| formula | symmetry | functional | result |
|---|---|---|---|
| Nb4RhC2 | Cmcm | r2SCAN meta-GGA | mean Bader charge (Nb) 1.36 e; mean Bader charge (Rh) -1.61 e; mean Bader charge (C) -1.91 e |
| La2Co4AlGe3 | P-4m2 | r2SCAN meta-GGA | electrons per atom (filled shells, La 5d) 2.3; band centre from the Fermi level (filled shells, La 5d) -2.63 eV; electrons per atom (filled shells, La 4f) 0.2; band centre from the Fermi level (filled shells, La 4f) -1.61 eV; electrons per atom (filled shells, Co 3d) 7.9; band centre from the Fermi level (filled shells, Co 3d) -1.85 eV |
| La7GaBi2N2 | I4/mmm | r²SCAN+rVV10 | unscreened plasma energy of free electrons 2.93 eV; least unscreened plasma energy over polarisations 1.65 eV; lowest plasmon 11.17 eV; sunlight absorbed by an opaque piece 53 %; daylight through a 10 nm film 42 %; width of hyperbolic range 0.00 eV |
| Li4Pd3PtO8 | C2/m | r2SCAN meta-GGA | computed band gap with spin-orbit coupling 1.24 eV |